Computed values

formula & symmetry & case & method & E_form [eV/atom] & expt. \\
\hline
AgBi2O2I3 & P4/nmm & - & r2SCAN+rVV10 & -0.88 & - \\
PbSe (lead(II) selenide) & #87 & - & DFT (PBE) & -0.47 & PbSe (clausthalite, Fm-3m): formation enthalpy = -103.2 kJ/mol (298 K) \\
AcMoBO6 & #4 & - & r2SCAN+rVV10 & -2.89 & - \\
LaIr2B2 (lanthanum iridium boride) & #70 & - & DFT (PBE) & -0.75 & - \\
Ra11VO13 & Pm & - & r2SCAN+U & -2.64 & - \\
Li4HgNiO4 (lithium mercury nickel oxide) & #166 & - & DFT (r2SCAN) & -1.48 & - \\
ThReOsP2 (thorium rhenium osmium phosphide) & #129 & - & DFT (r2SCAN) & -0.80 & - \\
Mn2CrTaO6 (manganese chromium tantalum oxide) & #146 & - & DFT (r2SCAN) & -2.47 & - \\
Ce3V2N6 (cerium vanadium nitride) & #139 & - & DFT (r2SCAN) & -1.58 & - \\
TiRuP (titanium ruthenium phosphide) & #62 & spin-restricted & DFT (r2SCAN) & -1.11 & - \\
FeSbS & #14 & - & DFT (PBE) & -0.37 & - \\
AgSH & P41 & - & DFT (r2SCAN) & -0.15 & - \\